First-principles data

Q: What does DFT (r2SCAN) give for HfFe4Pt [F-43m] (spins up-up-down-down)?
A: The mean density of states in a window of roughly ±0.2 eV centred on EF is 1.047 states/eV per atom and the highest spin magnetic moment among all atomic sites is 2.323 μ_B.

Task: estimate the hybrid DFT (HSE06) result for Ca2Sn4BiSb3 [Pm].
Answer: mean density of states in a window of roughly ±0.2 eV centred on EF 0.291 states/eV per atom

Task: estimate the DFT-PBEsol result for Ru₂Al₂Co intermetallic [R3m] (on the lattice of Ru2Rh2Co).
Answer: mean density of states in a window of roughly ±0.2 eV centred on EF 0.913 states/eV per atom, spin polarisation of the electronic states near the Fermi level -0.29 % and highest spin magnetic moment among all atomic sites 0.695 μ_B

Task: estimate the DFT-PBEsol result for Pt2Au [Fd-3m] (on the lattice of Pt2Cu).
Answer: mean density of states in a window of roughly ±0.2 eV centred on EF 0.512 states/eV per atom

Task: estimate the DFT-PBEsol result for Ti3Se4 [C2/m] (+0.75% uniaxial strain along [001]).
Answer: mean density of states in a window of roughly ±0.2 eV centred on EF 0.827 states/eV per atom, highest spin magnetic moment among all atomic sites 0.000 μ_B, strain-induced change in total energy 0.176 meV atom⁻¹ and uniaxial stress (tension positive) 0.543 GPa

Q: What does DFT (r2SCAN) give for ZrTe [P-6m2]?
A: The mean density of states in a window of roughly ±0.2 eV centred on EF is 0.142 states/eV per atom, the Voigt–Reuss–Hill shear modulus is 59.40 GPa, the Young's modulus (Voigt–Reuss–Hill average) is 148.7 GPa, the elastic stiffness coefficient c11 is 138.1 GPa, the elastic stiffness coefficient c12 is 61.58 GPa and the elastic stiffness coefficient c13 is 80.28 GPa.

Q: What does DFT (r2SCAN) give for BaAg₂Sn₃ intermetallic [P6/mmm]?
A: The mean density of states in a window of roughly ±0.2 eV centred on EF is 0.399 states/eV per atom.

Q: What does PBEsol+SOC give for NbFe₂Si (niobium iron silicide) [Fm3̄m]?
A: The mean density of states in a window of roughly ±0.2 eV centred on EF is 0.743 states/eV per atom, the highest spin magnetic moment among all atomic sites is 0.571 μ_B and the highest atom-resolved orbital moment mL in absolute value is 0.009 μ_B.

Task: estimate the DFT-PBEsol result for IrCo₃ intermetallic [Imm2] (+1.6% biaxial strain in the (001) plane, other dimensions held).
Answer: mean density of states in a window of roughly ±0.2 eV centred on EF 1.055 states/eV per atom, avg. Fermi velocity vF 2.818 10⁵ m/s, spin polarisation of the electronic states near the Fermi level -26.53 %, highest spin magnetic moment among all atomic sites 1.716 μ_B, strain-induced change in total energy 10.83 meV atom⁻¹ and avg. in-plane stress (+ = tension) 9.320 GPa

Task: estimate the DFT (LDA) result for AgAl₃ intermetallic [P6₃/mmc] (on the lattice of RuAl3).
Answer: mean density of states in a window of roughly ±0.2 eV centred on EF 0.438 states/eV per atom

Q: What does HSE12s give for Ta₃NbW₂Cu₂ intermetallic [Pmm2]?
A: The mean density of states in a window of roughly ±0.2 eV centred on EF is 0.770 states/eV per atom.

Q: What does optB88-vdW give for TaZn₇ intermetallic [Fm3̄m] (+3% uniaxial strain along [111])?
A: The mean density of states in a window of roughly ±0.2 eV centred on EF is 0.306 states/eV per atom.

Q: What does revTPSS give for Ni₂Cu intermetallic [P3̄m1]?
A: The mean density of states in a window of roughly ±0.2 eV centred on EF is 1.221 states/eV per atom, the avg. Fermi velocity vF is 2.725 10⁵ m/s, the spin polarisation of the electronic states near the Fermi level is -68.48 % and the highest spin magnetic moment among all atomic sites is 0.487 μ_B.

Q: What does DFT (r2SCAN) give for shandite-type Rh₃Pb₂S₂ (+1.6% biaxial strain in the (0001) plane, other dimensions held)?
A: The mean density of states in a window of roughly ±0.2 eV centred on EF is 0.574 states/eV per atom, the strain-induced change in total energy is 7.054 meV atom⁻¹ and the avg. in-plane stress (+ = tension) is 3.433 GPa.

Task: estimate the DFT-PBEsol result for AlB2-type TaB₂ [P6/mmm] (-1.5% uniaxial strain along [0001], other dimensions held).
Answer: mean density of states in a window of roughly ±0.2 eV centred on EF 0.309 states/eV per atom, avg. Fermi velocity vF 9.178 10⁵ m/s, strain-induced change in total energy 3.297 meV atom⁻¹ and uniaxial stress (tension positive) -7.669 GPa

Q: What does DFT (r2SCAN) give for InAl₂ intermetallic [P3̄m1] (-2% biaxial strain in the (0001) plane)?
A: The mean density of states in a window of roughly ±0.2 eV centred on EF is 0.395 states/eV per atom, the avg. Fermi velocity vF is 13.27 10⁵ m/s and the avg. in-plane stress (+ = tension) is -2.696 GPa.

Task: estimate the DFT-PBEsol result for Y₂Co₂In intermetallic [P4/mbm] (remark: doubtful).
Answer: mean density of states in a window of roughly ±0.2 eV centred on EF 0.859 states/eV per atom, spin polarisation of the electronic states near the Fermi level -20.66 % and highest spin magnetic moment among all atomic sites 0.457 μ_B

Task: estimate the vdW-DF3-opt2 result for W [Fd3̄m].
Answer: mean density of states in a window of roughly ±0.2 eV centred on EF 1.393 states/eV per atom

Task: estimate the r²SCAN+SOC result for hexagonal Ta₂N [P3̄1m] (-1.2% uniaxial strain along [1-100]).
Answer: mean density of states in a window of roughly ±0.2 eV centred on EF 0.333 states/eV per atom, strain-induced change in total energy 2.133 meV atom⁻¹ and uniaxial stress (tension positive) -4.338 GPa

Q: What does r²SCAN+SOC give for Zr₄Ti₂MoBi intermetallic [Amm2]?
A: The mean density of states in a window of roughly ±0.2 eV centred on EF is 0.755 states/eV per atom.

Q: What does DFT (r2SCAN) give for ordered PtSi₀.₂₅Ge₀.₇₅ [Pm] (+1% biaxial strain in the (100) plane)?
A: The mean density of states in a window of roughly ±0.2 eV centred on EF is 0.245 states/eV per atom, the strain-induced change in total energy is 2.272 meV atom⁻¹ and the avg. in-plane stress (+ = tension) is 2.160 GPa.

Q: What does DFT (r2SCAN) give for CsAg₃F₆ (cesium silver fluoride) [Cmmm]?
A: The mean density of states in a window of roughly ±0.2 eV centred on EF is 0.402 states/eV per atom.

Q: What does DFT-PBEsol give for ordered Ge₁.₅Si₁.₅C [Pm] (+1% biaxial strain in the (001) plane)?
A: The mean density of states in a window of roughly ±0.2 eV centred on EF is 0.196 states/eV per atom, the strain-induced change in total energy is 1.596 meV atom⁻¹ and the avg. in-plane stress (+ = tension) is 1.720 GPa.

Q: What does hybrid DFT (HSE06) give for MgSc₂Ir intermetallic [P4/mmm] (+1% biaxial strain in the (110) plane, other dimensions held)?
A: The mean density of states in a window of roughly ±0.2 eV centred on EF is 0.335 states/eV per atom and the avg. Fermi velocity vF is 6.848 10⁵ m/s.